Computed values

Task: estimate the r²SCAN result for FLi<sub>4</sub>O<sub>4</sub>V [P2<sub>1</sub>, no. 4].
Answer: mass density 2.59 g/cm³, decomposition energy ΔE<sub>d</sub> (compound minus competing phases) 7 meV atom⁻¹ and E<sub>coh</sub> per atom 4.99 eV atom⁻¹